First-principles data

InGaZnO<sub>4</sub> in the amorphous phase, O atom (bonded to 2 In and 2 Zn; 3.43 Å from the defect) at interstitial H (charge -1; as H on metal; nearest metals Ga at 1.6 Å, Zn at 1.8 Å, Ga at 2.9 Å, In at 3.0 Å and Ga at 3.2 Å) by LAK on r2SCAN geometries (remark: such values missed their lab check; a learned potential made the glass; usually not the lowest form at this charge) => ¹⁷O NMR quadrupolar coupling parameter C_Q -3.24 MHz
amorphous mixed oxide of indium, gallium and zinc in the atomic proportions 1:2:1, O atom (bonded to 2 Ga and 1 Zn; 3.06 Å from the defect) at an O vacancy (charge +2; the missing O was bonded to 2 In and 1 Ga; nearest metals In at 2.4 Å, Ga at 2.6 Å, Ga at 2.8 Å, In at 3.0 Å and Ga at 3.2 Å) by DFT (r2SCAN) (remark: such values missed their lab check; a learned potential made the glass) => ¹⁷O NMR quadrupolar coupling parameter C_Q 5.27 MHz, η<sub>Q</sub> 0.51
amorphous mixed oxide of indium, gallium and zinc in the atomic proportions 2:1:1, O atom (bonded to 3 In and 1 Zn; 3.48 Å from the defect) at an O vacancy holding one H (charge -1; as H on metal; the missing O was bonded to 2 In and 1 Ga; nearest metals Ga at 1.5 Å, In at 1.7 Å, In at 2.3 Å, Ga at 3.8 Å and In at 3.9 Å) by LAK on r2SCAN geometries (remark: such values missed their lab check; a learned potential made the glass; metals trap two of the electrons, and in HSE06 such forms are almost never as stable as charge +1) => ¹⁷O NMR quadrupolar coupling parameter C_Q -1.91 MHz